DFT results

r2SCAN run on FeV₂Se₄ (Cm, no. 8), at 300 kelvin finished: lattice thermal conductivity (a) = 2.4 W/(m K), lattice thermal conductivity (b) = 3.5 W/(m K), lattice thermal conductivity (c) = 2.3 W/(m K)
r2SCAN run on YVS₃ (Pnma, no. 62), at 300 kelvin finished: lattice thermal conductivity = 2.9 W/(m K), isotopically pure lattice thermal conductivity = 2.9 W/(m K), lattice thermal conductivity in 100 nm grains = 2.1 W/(m K), lattice thermal diffusivity = 1.5 mm²/s, isochoric heat capacity = 1.95 MJ/(m³ K), heat capacity weighted anharmonic linewidth percent of frequency = 1.8
r2SCAN+U run on YTiO₃ (Cc, no. 9), at 300 kelvin finished: lattice thermal conductivity (a) = 4.6 W/(m K), lattice thermal conductivity (b) = 4.1 W/(m K), lattice thermal conductivity (c) = 6.6 W/(m K)
r2SCAN+U run on MgFeP₂O₇ (P1̄, no. 2), at 300 kelvin finished: lattice thermal conductivity (a) = 6.6 W/(m K), lattice thermal conductivity (b) = 4.1 W/(m K), lattice thermal conductivity (c) = 5.2 W/(m K)
r2SCAN run on titanite-type CaSi₂O₅ (C2/c, no. 15), at 600 kelvin finished: lattice thermal conductivity (a) = 5.1 W/(m K), lattice thermal conductivity (b) = 5.4 W/(m K), lattice thermal conductivity (c) = 6.3 W/(m K)
r2SCAN run on MgAgAs-type ErPdSb, at 600 kelvin finished: lattice thermal conductivity = 3.5 W/(m K), isotopically pure lattice thermal conductivity = 3.6 W/(m K), lattice thermal conductivity in 100 nm grains = 2.5 W/(m K), lattice thermal diffusivity = 2.0 mm²/s, isochoric heat capacity = 1.78 MJ/(m³ K), heat capacity weighted anharmonic linewidth percent of frequency = 1.8
r2SCAN run on L-LiTa₃O₈, at 600 kelvin finished: lattice thermal conductivity = 2.0 W/(m K), isotopically pure lattice thermal conductivity = 2.0 W/(m K), lattice thermal conductivity in 100 nm grains = 1.7 W/(m K), lattice thermal diffusivity = 0.60 mm²/s, isochoric heat capacity = 3.32 MJ/(m³ K), heat capacity weighted anharmonic linewidth percent of frequency = 7.0
r2SCAN+U run on orthorhombic dysprosium manganite, at 300 kelvin finished: lattice thermal conductivity = 5.6 W/(m K), isotopically pure lattice thermal conductivity = 5.7 W/(m K), lattice thermal conductivity in 100 nm grains = 4.0 W/(m K), lattice thermal diffusivity = 2.0 mm²/s, isochoric heat capacity = 2.89 MJ/(m³ K), heat capacity weighted anharmonic linewidth percent of frequency = 1.9